DFT results

With DFT (r2SCAN), we obtain for the neutral V(Ir) defect in Al3Ir2RhZr3 (space group P31m, no. 157) (27-atom supercell, elemental reference states) an E_form of 2.89 eV.
Calculations on the neutral V(Al) defect (site 3 of 6) in Al6As3GaP4 (space group R3m, no. 160) (42-atom supercell, elemental reference states) with SevenNet-l3i5+D3(BJ) (machine-learned potential) yield an E_form of 3.78 eV.
Calculations on a neutral O vacancy (site 1 of 3) in NiSe2O5 (space group C2/c) (32-atom cell, from the pure elements) with hybrid DFT (HSE06) yield an E_form of 1.69 eV.
Calculations on the neutral V(Cu) defect (next to 8 Cu and 4 Ni) in Co2Cu2Ni3 (space group I4mm, no. 107) (35-atom supercell, elemental reference states) with PET-OMat-S (machine-learned potential) yield an E_form of 1.21 eV.
With DFT (r2SCAN), we obtain for the neutral V(Pt) defect in IrPtSc2 (space group Cmmm, no. 65) (32-atom supercell, elemental reference states) an E_form of 1.93 eV.
Calculations on the neutral V(O) defect (site 1 of 2) in Li2O3Ta (space group C2/m, no. 12) (36-atom supercell, elemental reference states) with WC (remark: doubtful: it includes the strain energy of another functional's geometry) yield an E_form of 6.47 eV.
Calculations on the neutral V(Al) defect (4-fold site) in Al2CaCu2 (space group I4/mmm, no. 139) (30-atom supercell, elemental reference states) with MACE-MPA-0 (machine-learned potential) yield an E_form of 1.47 eV.
With rev-vdW-DF2, we obtain for the neutral V(Sr) defect (12-fold site) in Pd4Sb4Sr3 (space group Pmmm, no. 47) (33-atom supercell, elemental reference states) (remark: doubtful: it includes the strain energy of another functional's geometry) an E_form of 3.64 eV.
With hybrid DFT (HSE06), we obtain for the neutral N(i) defect in MoPdTi2 (space group Fm-3m, no. 225) (32-atom supercell, elemental reference states) (remark: doubtful: it includes the strain energy of another functional's geometry) an E_form of -0.43 eV.
Calculations on a neutral N interstitial in La2Au4Ga3Si (space group P-4m2) (30-atom cell, from the pure elements) with DFT-PBEsol yield an E_form of -0.10 eV.
With DFT (r2SCAN), we obtain for a neutral La-on-In antisite in LaAg3In2 (space group P63/mmc) (36-atom cell, from the pure elements) an E_form of 0.72 eV.
Calculations on the neutral Rh(Hf) defect in Hf3In3Rh2 (space group P31m, no. 157) (48-atom supercell, elemental reference states) with r²SCAN+SOC (remark: doubtful: it includes the strain energy of another functional's geometry) yield an E_form of 1.42 eV.
With DFT (r2SCAN), we obtain for a neutral S vacancy (site 3 of 3) in MoVS3Te (space group P-6m2) (36-atom cell, from the pure elements) (remark: doubtful: it includes the strain energy of another functional's geometry) an E_form of 1.26 eV.
With r²SCAN+D3(BJ), we obtain for the neutral Nb(Zr) defect (next to 1 C and 5 N) in CN5NbZr5 (space group P4/mmm, no. 123) (48-atom supercell, elemental reference states) an E_form of 1.57 eV.
Calculations on the neutral V(La) defect in AlLaPd4 (space group Cmmm, no. 65) (36-atom supercell, elemental reference states) with DFT-PBEsol yield an E_form of 4.92 eV.
Calculations on the neutral V(Mg) defect in MgRh2Ta (space group I4/mmm, no. 139) (32-atom supercell, elemental reference states) with DFT-PBEsol yield an E_form of 2.10 eV.
Calculations on the neutral S(i) defect in SSe2Sr3 (space group P-3m1, no. 164) (24-atom supercell, elemental reference states) with PET-OMAD-S+D3(BJ) (machine-learned potential) yield an E_form of 1.19 eV.
With MS1, we obtain for the neutral V(Al) defect (10-fold site) in AgAl3Ga4 (space group P-1, no. 2) (32-atom supercell, elemental reference states) (remark: doubtful: it includes the strain energy of another functional's geometry) an E_form of 0.26 eV.
With hybrid DFT (HSE06), we obtain for the neutral C(i) defect in In8Mg2Ni (space group P4/mmm, no. 123) (33-atom supercell, elemental reference states) (remark: doubtful: it includes the strain energy of another functional's geometry) an E_form of 2.95 eV.
Calculations on a neutral Ga interstitial in Ca2Zn7Ga (space group P-4m2) (30-atom cell, from the pure elements) with DFT (r2SCAN) (remark: doubtful) yield an E_form of 1.42 eV.
With DFT-PBEsol, we obtain for a neutral Sc vacancy (14-fold site) in Y2Sc2O (space group P4/mmm) (30-atom cell, from the pure elements) an E_form of 2.64 eV.
Calculations on the neutral Mo(Y) defect (site 1 of 2) in C3MoY3 (space group Cmcm, no. 63) (28-atom supercell, elemental reference states) with DFT (r2SCAN) yield an E_form of 1.51 eV.
Calculations on the neutral V(O) defect (site 1 of 4) in CuMg7O8 (space group P4/mmm, no. 123) (64-atom supercell, elemental reference states) with DFT-PBEsol yield an E_form of 5.63 eV.
With WC, we obtain for a neutral Pt-on-Br antisite in Cs2PtCl2Br2 (space group Pmm2) (28-atom cell, from the pure elements) (remark: doubtful: it includes the strain energy of another functional's geometry) an E_form of 5.63 eV.